Computed values

At the SevenNet-l3i5 (machine-learned potential) level, Ta_Sc in Cu1 Sc1 Si1 (space group No. 157) (1/9 substitution) shows a ΔE_sub of 0.84 eV.
According to LDA, P_Ge (2-fold site) in C2 Ge2 Si3 Sn1 (space group No. 25) ((001) biaxial strain ε_∥ = +3% (ordered-cell indexing), 1 of 8 sublattice sites) has a ΔE_sub of -0.22 eV.
At the PBEsol level, Ge_Si (next to 4 Al, 1 Si and 5 W) in Al1 Si3 W2 (space group No. 99) (1/12 substitution) (remark: doubtful: it includes the strain energy of another functional's geometry) shows a ΔE_sub of 0.54 eV.
According to r2SCAN, Sn_As (site 5 of 6) in As3 Ga2 In1 (space group No. 156) (1/18 substitution) has a ΔE_sub of 1.86 eV.
At the PBE level, Zr_Na in Bi1 Na1 (space group No. 123) (1/16 substitution) (remark: doubtful) shows a ΔE_sub of 0.18 eV.
At the PBE+D3 level, I_Te in Ga1 In1 Se1 Te1 (space group No. 160) (1/7 substitution) (remark: doubtful: it includes the strain energy of another functional's geometry) shows a ΔE_sub of 0.67 eV.
According to PBEsol, C substituting for N in TaMoN (space group P4/nmm) (1 in 8) (remark: doubtful: it includes the strain energy of another functional's geometry) has a ΔE_sub of 1.57 eV.
According to PBEsol, Sn_Ti (next to 1 C and 5 N) in C1 Hf2 N7 Ti6 (space group No. 139) (1/12 substitution) has a ΔE_sub of 6.48 eV.
At the PBE+D3(BJ) level, Br_Se (site 2 of 3) in Ga3 In1 Se3 Te1 (space group No. 156) (1/12 substitution) shows a ΔE_sub of 0.32 eV.
According to LDA, Sn_Zr in Hf2 N5 Ti2 Zr1 (space group No. 160) (1/4 substitution) has a ΔE_sub of 6.75 eV.
According to r²SCAN+rVV10, Sb_Pb (site 6 of 6) in Pb6 S1 Se3 Te2 (space group No. 156) (1/18 substitution) has a ΔE_sub of 1.78 eV.
At the MACE-MPA-0+D3(BJ) (machine-learned potential) level, Sb substituting for Te in W2Se3Te (space group P3m1) (1 in 4) shows a ΔE_sub of 0.26 eV.
At the PBE level, Mg_Zn in IGZO (space group No. 160) (1/4 substitution) shows a ΔE_sub of -2.62 eV.
At the PET-OMat-S+D3(BJ) (machine-learned potential) level, P_S in 2H-molybdenum disulfide (1-in-16 doping, with +1% equibiaxial strain parallel to (0001)) shows a ΔE_sub of 1.53 eV.
At the PBEsol level, Sn_Hg in Hg1 Mg2 (space group No. 62) (1/8 substitution) shows a ΔE_sub of 0.40 eV.
At the SevenNet-l3i5 (machine-learned potential) level, Ru_Fe (next to 4 Fe, 2 Ni, 2 Pd and 4 Pt) in Fe3 Ni1 Pd1 Pt1 (space group No. 38) (1/18 substitution) shows a ΔE_sub of 1.52 eV.
At the LDA level, Cd substituting for Tl (next to 1 As and 3 P) in TlAlPAs (space group R3m) (1 in 8) (remark: doubtful: it includes the strain energy of another functional's geometry) shows a ΔE_sub of -0.28 eV.
At the PBEsol level, S_P (next to 3 Al and 1 In) in CuPt-ordered In0.5Al0.5P (1/14 substitution) shows a ΔE_sub of 0.32 eV.
According to r2SCAN, Mo substituting for Ta in TiTaAl6 (space group Cmmm) (1 in 4) has a ΔE_sub of -0.03 eV.
According to LDA, B_Si (site 1 of 7) in ordered Ge0.125Si0.875 (space group No. 6) (1/28 substitution) (remark: doubtful: it includes the strain energy of another functional's geometry) has a ΔE_sub of 0.67 eV.
At the PET-MAD-S 1.6 (machine-learned potential) level, In_Cd in As1 Cd1 Mg2 P1 (space group No. 156) (1/6 substitution) shows a ΔE_sub of 0.23 eV.
According to MACE-MPA-0+D3(BJ) (machine-learned potential), Ni_Si in alpha-strontium disilicide (1/16 substitution) has a ΔE_sub of -0.68 eV.
According to LDA, Br_Te in Hf3 S1 Se4 Te1 (space group No. 156) (1/4 substitution) (remark: doubtful: it includes the strain energy of another functional's geometry) has a ΔE_sub of -1.19 eV.
According to PBEsol, Sn substituting for Ga in GaAl3N4 (space group P-42m) (under -3% of biaxial strain in the (001) plane, 1 in 4) has a ΔE_sub of 3.54 eV.
According to SevenNet-l3i5 (machine-learned potential), Cs_Rb in rock-salt rubidium fluoride (1/16 substitution) has a ΔE_sub of 0.12 eV.
According to WC, Ge substituting for Al in Bi2FeAlO6 (space group R3) (1 in 4) (remark: doubtful: it includes the strain energy of another functional's geometry) has a ΔE_sub of 3.60 eV.
At the PET-MAD-S 1.6 (machine-learned potential) level, Nb_W in tetragonal tungsten disilicide (1/9 substitution) shows a ΔE_sub of -0.43 eV.
At the PBEsol+D3(BJ) level, Sb_Si in cubic perovskite strontium metasilicate (1/8 substitution) (remark: doubtful: it includes the strain energy of another functional's geometry) shows a ΔE_sub of 6.86 eV.
According to PET-OMat-S (machine-learned potential), Al_Ni in Co1 Fe2 Ni2 (space group No. 139) (1/10 substitution) has a ΔE_sub of -1.15 eV.
According to PBE, Bi_Si (site 2 of 2) in α-silicon nitride (1/12 substitution) (remark: doubtful: it includes the strain energy of another functional's geometry) has a ΔE_sub of 7.53 eV.
According to r2SCAN, Cd_Cr in Al1 Cr4 Cu1 S8 (space group No. 119) (1/8 substitution) (remark: doubtful: it includes the strain energy of another functional's geometry) has a ΔE_sub of 2.29 eV.
At the RPBE level, Si_N (site 5 of 6) in Al5 N6 Sc1 (space group No. 8) (1/18 substitution) (remark: doubtful: it includes the strain energy of another functional's geometry) shows a ΔE_sub of 6.47 eV.